Simulation summary

Within rVV10, a neutral Hf monovacancy (next to 6 Se) in Hf3Se4Te2 (C2/m, #12) (27-atom cell, from the pure elements) is found to have a formation energy of 5.41 eV.
Within r2SCAN+rVV10, the (110) surface of Co8Al (I4/mmm) (10.5 Å film) is found to have a density of states within about 0.2 eV of the Fermi level of 0.632 states/eV per atom, a spin polarisation near the Fermi level of -49.14 % and a largest spin moment on one atom of 1.942 μB.
Within HSE06, the (110) surface plane of CuMg2Y2 (Ibam, #72) (11.5 Å film) is found to have a theoretical band gap of 0.00 eV.
Ga2MgN4Sn (Pmm2, #25) was studied in HSE06, where its median energy of the optical transitions equals 8.173 eV.